DFT results

Q: What does r²SCAN give for a (010)-oriented film of AgIn5 (thickness of about 13 Å, with substitution of the outermost In by Ga) (remark: doubtful)?
A: The work function φ is 4.5 eV.

Q: What does r²SCAN give for substitutional Ge on the As site in a sheet of AsP (Ge doping level: 25%) (remark: doubtful)?
A: The work function φ is 5.2 eV.

Task: estimate the vdW-DF3-opt1 result for the Ag3Pt(100) surface (I4/mmm) (6.1 Å thick film).
Answer: work function φ 4.9 eV

Q: What does SG4 give for the Al5IrNi2Rh2(110) surface (P4/mmm) (8.3 Å thick film)?
A: The work function φ is 4.8 eV.

Q: What does TM give for the (110) surface of ScHfIr2 (P4/mmm) (4.4 Å film)?
A: The work function φ is 4.0 eV.

Task: estimate the GGA-PBEsol result for the Co2SnU2(100) surface (P4/mbm) (10.8 Å thick film).
Answer: work function φ 3.3 eV

Task: estimate the HSE result for a (0001)-oriented film of Co2Ir2Ru (about 10 Å thick, orientation given in the ordered crystal's axes, with copper in place of the outermost iridium) (remark: doubtful).
Answer: work function φ 4.3 eV

Q: What does GGA-PBEsol give for a (001)-oriented film of AlSe2Y3 (about 13 Å thick, orientation given in the ordered crystal's axes, with lutetium in place of the outermost yttrium)?
A: The work function φ is 3.1 eV.

Task: estimate the LDA result for the Cu2InS2Se(010) surface (Cc) (11.6 Å thick film).
Answer: work function φ 5.6 eV

Task: estimate the r²SCAN result for the N5Nb4(100) surface (I4/m) (13.7 Å thick film) (remark: doubtful: the cell may not be fully relaxed).
Answer: work function φ 3.0 eV

Q: What does r2SCAN+SOC give for the Nb7Ti(100) surface (I4/mmm) (6.9 Å thick film)?
A: The work function φ is 4.7 eV.

Q: What does r2SCAN+SOC give for the (101) surface of MgV2Ir3 (P4/mmm) (8.2 Å film)?
A: The work function φ is 4.3 eV.

Task: estimate the GGA-PBEsol result for the FeB-type LaSi(001) surface (9.0 Å thick film).
Answer: work function φ 3.3 eV

Task: estimate the GGA-PBEsol result for the antifluorite Mg2Si(311) surface (11.4 Å thick film).
Answer: work function φ 3.7 eV

Task: estimate the SCAN+rVV10 result for the AuInPd2Sc4(11-20) surface (R-3m) (11.8 Å thick film).
Answer: work function φ 3.8 eV

Task: estimate the r²SCAN result for the (11-20) surface of NiAgCu4Al2 (R3m) (6.2 Å film).
Answer: work function φ 4.7 eV

Q: What does GGA-PBEsol give for the Al2Ti(010) surface (Pmmn) (9.4 Å thick film)?
A: The work function φ is 4.0 eV.

Task: estimate the GAM result for the (110) surface of Cs2Ni3S4 (Fmmm) (10.1 Å film).
Answer: work function φ 3.5 eV

Q: What does r²SCAN give for a (001) film of DyTiGe (about 8 Å thick, with Lu for the outermost Dy)?
A: The work function φ is 3.0 eV.

Task: estimate the GGA-PBEsol result for the FeMo4Nb5(101) surface (P4/mmm) (9.3 Å thick film).
Answer: work function φ 3.6 eV

Q: What does r²SCAN give for the (100) surface of LaCuIn3 (I4mm) (9.0 Å film)?
A: The work function φ is 4.0 eV.

Q: What does GGA-PBEsol give for substitutional Pb on the Bi site in a sheet of Bi2MgTe4 (1 of 8 replaced) (remark: doubtful)?
A: The work function φ is 5.3 eV.

Q: What does GGA-PBEsol give for the C2Hf3O(100) surface (C2/m) (4.9 Å thick film)?
A: The work function φ is 3.0 eV.

Task: estimate the MS0 result for the Ag2Ba2Ca3(110) surface (C2/m) (12.6 Å thick film).
Answer: work function φ 2.5 eV

Q: What does HISS give for a (001)-oriented film of Ni4Rh3 (~12 Å slab cut parallel to {100} of the cubic parent structure, with Ru occupying the outermost Rh sites) (remark: doubtful)?
A: The work function φ is 4.6 eV.

Q: What does LDA give for the BaGeIr(100) surface (P4/nmm) (4.2 Å thick film)?
A: The work function φ is 2.2 eV.

Q: What does GGA-PBEsol give for the (11-20) surface of Hf6SnC (R-3) (8.5 Å film)?
A: The work function φ is 3.7 eV.

Q: What does GGA-PBEsol give for the Co2GeTi(110) surface (Fm-3m) (4.1 Å thick film)?
A: The work function φ is 4.1 eV.

Task: estimate the GGA-PBEsol result for the Au3Ca2Sr(101) surface (P4/mmm) (6.9 Å thick film).
Answer: work function φ 3.2 eV

Q: What does GGA-PBEsol give for the (110) surface of Hf3TaFe4 (P4/mmm) (8.7 Å film)?
A: The work function φ is 4.4 eV.

Q: What does SG4 give for a (100)-oriented film of AlCa2F8 (film thickness ~13 Å, plane indexed on the ordered lattice)?
A: The work function φ is 7.4 eV.

Task: estimate the HSE result for the Al4Cr(100) surface (I4/m) (9.7 Å thick film) (remark: doubtful).
Answer: work function φ 4.5 eV